| formula | space group | case | theory | remark | result |
|---|---|---|---|---|---|
| IrPt3Ni3 | R-3 | (10-11) surface, 11.0 Å film | r2SCAN+rVV10 | - | electronic DOS in a window of about ±0.2 eV centered on the Fermi energy 1.054 states/eV per atom; spin polarization near the Fermi level -35.41 %; largest local magnetic moment (spin contribution) 1.033 μ_B |
| Hf3Ru2Pd | - | (101) slab, ~12 Å thick ({310} of the parent cubic lattice) | r²SCAN | - | electronic DOS in a window of about ±0.2 eV centered on the Fermi energy 0.623 states/eV per atom |
| BaRhPdSb2 | P4/nmm, tetragonal | (100) surface plane, 7.0 Å thin film | r²SCAN | - | electronic DOS in a window of about ±0.2 eV centered on the Fermi energy 0.779 states/eV per atom |
| Mg3VRh4 | P4/mmm, tetragonal | (110) surface plane, 6.5 Å thin film | r²SCAN | - | electronic DOS in a window of about ±0.2 eV centered on the Fermi energy 0.680 states/eV per atom; spin polarization near the Fermi level 8.32 %; largest local magnetic moment (spin contribution) 1.489 μ_B |
| Pd4Te | P-42_1c, tetragonal | - | rVV10 | - | electronic DOS in a window of about ±0.2 eV centered on the Fermi energy 0.419 states/eV per atom |
| Sr2Pt2Al3 | C2/m | (001) surface, 12.9 Å film | LDA | doubtful | electronic DOS in a window of about ±0.2 eV centered on the Fermi energy 0.403 states/eV per atom |
| TaNb6Mo2 | C2/m, monoclinic | (100) surface plane, 4.9 Å thin film | r2SCAN+SOC | - | electronic DOS in a window of about ±0.2 eV centered on the Fermi energy 0.794 states/eV per atom |
| Cr2Ta2C3 | C2/m, monoclinic | (110) surface plane, 8.6 Å thin film | PBEsol | - | electronic DOS in a window of about ±0.2 eV centered on the Fermi energy 0.744 states/eV per atom |
| Ag8Al | I4/mmm, tetragonal | (001) surface plane, 6.1 Å thin film | HSE06 | doubtful: the k-mesh, or the interpolation on it, may be too coarse | electronic DOS in a window of about ±0.2 eV centered on the Fermi energy 0.259 states/eV per atom |
| Ti2NbGe6 | C222 | - | r²SCAN | - | electronic DOS in a window of about ±0.2 eV centered on the Fermi energy 0.330 states/eV per atom |
| NbNi | P4/mmm, tetragonal | (110) surface plane, 7.6 Å thin film | HISS+SOC | - | electronic DOS in a window of about ±0.2 eV centered on the Fermi energy 0.876 states/eV per atom |
| Nb2RuCo3 | P63/mmc | (10-10) surface, 8.2 Å film | HSE12 | - | electronic DOS in a window of about ±0.2 eV centered on the Fermi energy 0.265 states/eV per atom; spin polarization near the Fermi level 31.35 %; largest local magnetic moment (spin contribution) 2.301 μ_B |
| 2H-metallic silver | - | (10-11) surface plane, 4.4 Å thin film | SCC-DFTB (tight binding) | - | electronic DOS in a window of about ±0.2 eV centered on the Fermi energy 0.388 states/eV per atom |
| ScZr2Co | - | (100) slab, roughly 9 angstroms thick, using the ordered phase's crystallographic axes, outermost cobalt atoms replaced by iridium | PBEsol | - | electronic DOS in a window of about ±0.2 eV centered on the Fermi energy 1.295 states/eV per atom; spin polarization near the Fermi level -1.16 %; largest local magnetic moment (spin contribution) 0.043 μ_B |
| WPt12 | Im-3 | (001) surface, 3.7 Å film | GAM | - | electronic DOS in a window of about ±0.2 eV centered on the Fermi energy 1.716 states/eV per atom |
| VCuAl | - | (001) slab, thickness t ≈ 8 Å | LDA | - | electronic DOS in a window of about ±0.2 eV centered on the Fermi energy 0.599 states/eV per atom |
| La2ZnRhO6 | P21/c | (010) surface, 11.3 Å film | PBEsol | - | electronic DOS in a window of about ±0.2 eV centered on the Fermi energy 0.537 states/eV per atom; spin polarization near the Fermi level -60.57 %; largest local magnetic moment (spin contribution) 0.547 μ_B |
| Zr4NiCu | P4/mcc, tetragonal | (101) surface plane, 4.0 Å thin film | HISS+SOC | - | electronic DOS in a window of about ±0.2 eV centered on the Fermi energy 0.817 states/eV per atom |
| NiCu | C2/m | (001) surface, 15.4 Å film | r²SCAN | - | electronic DOS in a window of about ±0.2 eV centered on the Fermi energy 0.936 states/eV per atom; spin polarization near the Fermi level -61.52 %; largest local magnetic moment (spin contribution) 0.565 μ_B |
| La3Pt2CuIn3 | P-62m, hexagonal | (10-10) surface plane, 20.0 Å thin film | PBEsol | - | electronic DOS in a window of about ±0.2 eV centered on the Fermi energy 0.716 states/eV per atom |
| Au2InSn | - | (11-20) slab, roughly 8 angstroms thick, using the ordered phase's crystallographic axes, outermost indium atoms replaced by silver | r²SCAN | - | electronic DOS in a window of about ±0.2 eV centered on the Fermi energy 0.346 states/eV per atom |
| Ga6Sn | P4/nbm, tetragonal | (101) surface plane, 7.1 Å thin film | HSE06 | - | electronic DOS in a window of about ±0.2 eV centered on the Fermi energy 0.294 states/eV per atom |
| Hf2Zr2C3 | P-1 | (001) surface, 11.2 Å film | HSE06 | - | electronic DOS in a window of about ±0.2 eV centered on the Fermi energy 0.493 states/eV per atom |
| Zr2VSe6 | R-3, rhombohedral | - | BEEF-vdW | - | electronic DOS in a window of about ±0.2 eV centered on the Fermi energy 0.563 states/eV per atom; spin polarization near the Fermi level 80.61 %; largest local magnetic moment (spin contribution) 1.333 μ_B |
| HfZrBiSb | P-3m1, trigonal | (11-20) surface plane, 8.2 Å thin film | r²SCAN | - | electronic DOS in a window of about ±0.2 eV centered on the Fermi energy 0.685 states/eV per atom |
| Mg5AgIn4 | P4/mmm, tetragonal | (110) surface plane, 6.9 Å thin film | r2SCAN+SOC | - | electronic DOS in a window of about ±0.2 eV centered on the Fermi energy 0.498 states/eV per atom |
| VMoRu | P4/nmm, tetragonal | (110) surface plane, 8.5 Å thin film | SOGGA | - | electronic DOS in a window of about ±0.2 eV centered on the Fermi energy 0.930 states/eV per atom |
| ordered RhAs0.5Sb0.5 | P2_1/c, monoclinic | (001) surface plane, 8.7 Å thin film | r²SCAN | - | electronic DOS in a window of about ±0.2 eV centered on the Fermi energy 0.620 states/eV per atom |
| Co3Si | Cmcm, orthorhombic | - | PBEsol | - | electronic DOS in a window of about ±0.2 eV centered on the Fermi energy 0.685 states/eV per atom; spin polarization near the Fermi level -33.15 %; largest local magnetic moment (spin contribution) 1.587 μ_B |
| Sc3As2 | Pnma | (010) surface, 3.9 Å film | r²SCAN | - | electronic DOS in a window of about ±0.2 eV centered on the Fermi energy 1.347 states/eV per atom |
| ZrInSeS | R3m, rhombohedral | (11-20) surface plane, 3.6 Å thin film | LDA | - | electronic DOS in a window of about ±0.2 eV centered on the Fermi energy 0.522 states/eV per atom |
| Ag4Al3 | Immm | (100) surface, 6.1 Å film | r2SCAN+SOC | doubtful | electronic DOS in a window of about ±0.2 eV centered on the Fermi energy 0.383 states/eV per atom |